| Formula | Space group | System | Theory | Remark | Result |
|---|---|---|---|---|---|
| Si2CN4 | Aea2 | interstitial W, with the pure elements as reservoirs | hybrid DFT (HSE06) | a lower state may be missing; a hybrid suits this metal reservoir poorly; not checked against measurements | formation energy for E_F in the middle of the band gap 3.31 eV; thermodynamically stable charge state at E_F = E_VBM + E_g/2 0.00 e; formation energy in the +3 charge state with the Fermi level at the valence band maximum -0.11 eV; formation energy in the +2 charge state with the Fermi level at the valence band maximum 0.28 eV; formation energy in the +1 charge state with the Fermi level at the valence band maximum 1.34 eV; formation energy in the 0 charge state with the Fermi level at the valence band maximum 3.31 eV |
| rutile GeO₂ | - | Fe at the Ge position (Fe_Ge), charge +1, spin 3/2, about D2h symmetry, nucleus: O with 1 Fe at 1.88 Å and 2 Ge at 1.91 Å, 1.88 Å from the atom with the most spin, mean of 2 alike | r2SCAN on HSE06 geometries | in a test radical the isotropic part was over 25% off the all-electron value | ¹⁷O hyperfine coupling (A_xx + A_yy + A_zz)/3 -3.23 MHz; ¹⁷O anisotropic HFCC A_aniso (A∥ = A_iso + 2A_aniso) 3.31 MHz |
| Ga-Zn-O in the amorphous phase (Ga:Zn at. ratio 1:5) | - | O atom (bonded to 1 Ga and 3 Zn; 2.83 Å from the defect) at an O vacancy (charge 0; the missing O was bonded to 2 Ga and 1 Zn; nearest metals Ga at 1.5 Å, Ga at 1.5 Å, Zn at 2.1 Å, Zn at 3.0 Å and Zn at 3.4 Å) | LAK on r2SCAN geometries | such values missed their lab check; a learned potential made the glass | ¹⁷O QCC (C_Q) -2.14 MHz |
| isolated Co atom dissolved in compacted a-SiO₂ | - | mean over cells' lowest sites | DD-PBE0 on r2SCAN geometries | not checked against measurements; the glass is a bond-switching model; charge or spin leaves the guest in some cells; an electronic state is unsure | charge-state transition level (3+/2+) referenced to the VBM 0.07 eV |
| In-Zn-O in the amorphous phase (In:Zn at. ratio 2:1) | - | O atom (bonded to 3 In and 1 Zn; 3.49 Å from the defect) at interstitial H (charge +1; as a hydroxyl; nearest metals Zn at 2.4 Å, Zn at 2.6 Å, In at 2.7 Å, In at 2.9 Å and In at 2.9 Å) | HSE06 on r2SCAN geometries | such values missed their lab check; a learned potential made the glass | ¹⁷O QCC (C_Q) 1.39 MHz |
| gaseous TeH(NHtBu) | - | name: (tert-butylamido)hydridotellurium | ωB97M-V//ωB97X-D3(BJ) | - | Te 5p character of the added electron's orbital in the dissociated anion 97 %; RMS radius of the excess-electron orbital in the fragmented anion 1.8 Å |
| TiO₂-terminated (001) face of tetragonal SrTiO₃, bare to begin with, after each of 9.9 O per nm² is replaced by 2 F | - | 1.21 nm² cell | r2SCAN+rVV10 | a rebuilt layer, which a real surface needn't reach; the slab may be too thin | valence band edge of the top half of the slab, referenced to the vacuum level -7.54 eV; local LUMO energy in the slab's upper half (vacuum level as zero) -4.66 eV |
| In-Zn-O in the amorphous phase (In:Zn at. ratio 1:2) | - | O atom (bonded to 4 Zn; 3.05 Å from the defect) at an O vacancy with two H 4.1 and 4.2 Å away (charge 0; as two H on metals; the missing O was bonded to 4 In; the metals nearest to the vacant site are In at 2.3 Å, In at 2.6 Å, In at 2.6 Å, In at 2.8 Å and Zn at 3.0 Å) | HSE06 on r2SCAN geometries | such values missed their lab check; a learned potential made the glass | ¹⁷O QCC (C_Q) 2.73 MHz |